First-principles data

At the DFT (r2SCAN) level, Ti2SiGeO8 [I-4m2] shows a calculated E_g of 3.10 eV.

At the HSE06+BSE level, CO2 (carbon dioxide) [C2] (under biaxial strain of -2% in the (001) plane) shows a binding energy of the first direct exciton of 1.730 eV, a photon energy of the first optically allowed exciton resonance of 8.470 eV and a n at 589 nm including e–h interaction of 1.700. As measured, unstrained CO2 (solid, Pa-3) has a refractive index of 1.41 (at 589 nm).